Computed values

Q: What does HSE06+D3(BJ) give for the Mo_Al defect near the amorphous Al2O3/1L MoS2 interface (within a-Al2O3, 2.0 Å beyond interface 1, first shell of 4 O) (remark: one site in one model; the defect moves or rebonds away from this site)?
A: The net spin moment (charge state +3) is 0.00 μB, the length of the Mo atom's shortest bond, to O (charge state +3) is 1.672 Å and the intrinsic atomic orbital (IAO) charge of the Mo atom (charge state +3) is 1.91 e.

Task: estimate the HSE06 result for a V_O–N complex near the a-Al2O3/β-Ga2O3(-201) interface (1.1 Å on the β-Ga2O3 side of interface 1) (remark: one site in one model).
Answer: net spin moment (charge state +1) 0.00 μB, length of the N atom's shortest bond, to O (charge state +1) 1.494 Å and intrinsic atomic orbital (IAO) charge of the N atom (charge state +1) -0.48 e

Task: estimate the HSE06+D3(BJ) result for the sulfur vacancy with an added fluorine atom near the interface of amorphous HfO2 deposited on monolayer MoS2 (1L-MoS2 side of interface 1, defect-interface separation 1.5 Å) (remark: one site in one model).
Answer: net spin moment (charge state +1) 0.00 μB, length of the F atom's shortest bond, to Mo (charge state +1) 2.191 Å and intrinsic atomic orbital (IAO) charge of the F atom (charge state +1) -0.49 e

Q: What does HSE06-D3(BJ) on r2SCAN+rVV10 geometries give for a free-standing graphene sheet with one F atom on it and a V_6 pore (one missing hexagon) whose 6 edge atoms are replaced by N (at the saddle point for passage through the sheet)?
A: The net spin moment is 1 μB.

Task: estimate the HSE06 result for an As vacancy near the interface of pseudomorphic Al0.25Ga0.75As on GaAs(001) (interface 1, 9.2 Å into GaAs, 4×Ga coordination) (remark: one site in one model).
Answer: net spin moment (charge state +2) 1 μB, shortest distance across the vacancy, Ga-Ga (charge state +2) 4.23 Å and largest Hirshfeld spin of one atom, on Ga (charge state +2) 0.21 μB

Task: estimate the HSE06 result for an O vacancy in the interfacial region of orthorhombic Hf0.5Zr0.5O2(100) on amorphous Al2O3 (within a-Al2O3, 3.9 Å beyond interface 2, first shell of 3 Al) (remark: one site in one model).
Answer: net spin moment (charge state 0) 0.00 μB and shortest distance across the vacancy, Al-Al (charge state 0) 2.69 Å

Q: What does HSE06 give for an Ge atom on the Ga site of a Ga dangling bond backed by three N, near the interface of SiO2 on the polar faces of Al0.25Ga0.75N (Al0.25Ga0.75N side of interface 1 with SiO2 (Al0.25Ga0.75N(0001), metal polarity), distance 0.5 Å) (remark: one site in one model; the defect moves or rebonds away from this site)?
A: The net spin moment (charge state +2) is 0.00 μB, the length of the Ge atom's shortest bond, to O (charge state +2) is 1.802 Å and the intrinsic atomic orbital (IAO) charge of the Ge atom (charge state +2) is 1.37 e.

Q: What does HSE06 give for interstitial H near the interface of pseudomorphic Si on Si0.75Ge0.25(001) (Si0.75Ge0.25 side of interface 1, 4.1 Å in, coordinated by 2 Si when charged +1 and by 1 Si when charged -1) (remark: one site in one model)?
A: The net spin moment (charge state +1) is 0.00 μB, the length of the H atom's shortest bond, to Si (charge state +1) is 1.595 Å and the intrinsic atomic orbital (IAO) charge of the H atom (charge state +1) is -0.14 e.

Q: What does HSE06 give for a Ge vacancy with added 3 H near the interface of pseudomorphic Si0.5Ge0.5 on Si(001) (3.5 Å from interface 1 on the Si0.5Ge0.5 side) (remark: one site in one model)?
A: The net spin moment (charge state 0) is 1 μB and the largest Hirshfeld spin of one atom, on Ge (charge state 0) is 0.43 μB.

Task: estimate the HSE06 result for a regular Si-Si bond with added H and Cl near the interface of SiO2 on Si0.75Ge0.25(001) strained to Si (1.6 Å from interface 1 on the Si0.75Ge0.25 side) (remark: one site in one model).
Answer: net spin moment (charge state 0) 0.00 μB

Q: What does HSE06 give for C replacing O, plus added H, near the interface of an amorphous Al2O3 layer on amorphous InGaZn4O7 (at a depth of 6.6 Å in amorphous InGaZn4O7 from interface 1) (remark: one site in one model; the passivant doesn't stay bonded at the defect)?
A: The net spin moment (charge state -1) is 0.00 μB.

Task: estimate the HSE06 result for O vacancy close to the GaN(0001)/HfO2 interface (amorphous HfO2 on GaN(000-1) (N face), interface no. 2, 1.9 Å from the interface into the HfO2, site with 2 Hf nearest neighbours) (remark: one site in one model).
Answer: net spin moment (charge state +1) 1 μB, shortest distance across the vacancy, Hf-Hf (charge state +1) 3.17 Å and largest Hirshfeld spin of one atom, on Hf (charge state +1) 0.34 μB

Q: What does HSE06 give for V_Si near the nitrided SiO2/4H-SiC interface on the polar faces (5.8 Å into the 4H-SiC from interface 1, the Si face, (0001), of 4H-SiC against nitrided SiO2, at a site bonded to 4 C) (remark: one site in one model)?
A: The net spin moment (charge state -2) is 0.00 μB and the shortest distance across the vacancy, C-C (charge state -2) is 3.24 Å.

Q: What does HSE06 give for N_O point defect close to the interface of amorphous SiO2 on amorphous InGaZnO4 (interface 1, depth 1.3 Å into a-InGaZnO4, CN(Ga) = 1, CN(In) = 2) (remark: one site in one model)?
A: The net spin moment (charge state 0) is 1 μB, the length of the N atom's shortest bond, to Ga (charge state 0) is 1.905 Å, the intrinsic atomic orbital (IAO) charge of the N atom (charge state 0) is -0.67 e and the largest Hirshfeld spin of one atom, on N (charge state 0) is 0.82 μB.

Task: estimate the HSE06+D3(BJ) result for an O vacancy near the interface of amorphous Al2O3 on monolayer WSe2 (4.1 Å into the amorphous Al2O3 from interface 1, at a site bonded to 4 Al) (remark: one site in one model).
Answer: net spin moment (charge state +2) 0.00 μB and shortest distance across the vacancy, Al-Al (charge state +2) 3.09 Å

Q: What does HSE06 give for an N vacancy near the interface of Si3N4 on GaN(1-100) (1.6 Å into the GaN from interface 2, at a site bonded to 4 Ga) (remark: one site in one model)?
A: The net spin moment (charge state +3) is 0.00 μB and the shortest distance across the vacancy, Ga-Ga (charge state +3) is 3.90 Å.